Simulation summary

Within DFT (LDA), neutral copper in an interstitial position (Cu_i) in Si2GeSn (P1) (32-atom cell, from the pure elements) (remark: doubtful: it includes the strain energy of another functional's geometry) is found to have a formation enthalpy of 1.12 eV.
SrNi2Sb2 (P4/nmm) was studied in DFT-HSE06 (remark: doubtful: it includes the strain energy of another functional's geometry), where its heat of formation equals -0.60 eV atom⁻¹.
Ag2In2GeO6 (C2/m) was studied in MACE-MPA-0 (machine-learned potential), where its V/N equals 15.6 Å3/atom.
Within rev-vdW-DF2, the (101) surface of Ta4GeSi (P4/mcc) (7.9 Å film) is found to have a DOS near E_F (about ±0.2 eV) of 0.818 states/eV per atom.
W4Se2STe5 (Cm) was studied in rev-vdW-DF2, where its heat of formation equals -0.27 eV atom⁻¹.
A (001) film of Ag4Cu (about 11 Å thick ({103} on the underlying tetragonal axes)) was studied in HISS, where its DOS near E_F (about ±0.2 eV) equals 0.220 states/eV per atom.
Within r2SCAN+SOC, Hf3IrAu2Al3 (P31m) is found to have a DOS near E_F (about ±0.4 eV) of 0.461 states/eV per atom.
Within DFT-r2SCAN, the (11-20) surface of YAgSe2 (P-3m1) (16.1 Å film) is found to have a surface energy per unit area of 0.67 J/m^2.
Within SOGGA, the (0001) surface of Pt3Al2 (P6_3/mmc) (6.5 Å film) (remark: doubtful) is found to have a DOS near E_F (about ±0.2 eV) of 0.368 states/eV per atom.
Within DFT (LDA), the (001) surface of CrGe2 (Pnma) (4.1 Å film) (remark: doubtful: it includes the strain energy of another functional's geometry) is found to have a surface energy per unit area of 1.99 J/m^2.
Within DFT-PBEsol, Ti6Rh7Al16 (Fm-3m) is found to have a DOS near E_F (about ±0.4 eV) of 0.548 states/eV per atom.
Within DFT (LDA), the (11-20) surface of CuPt-ordered InGaSb2 (4.5 Å film) is found to have a CBM depth below vacuum of 4.01 eV.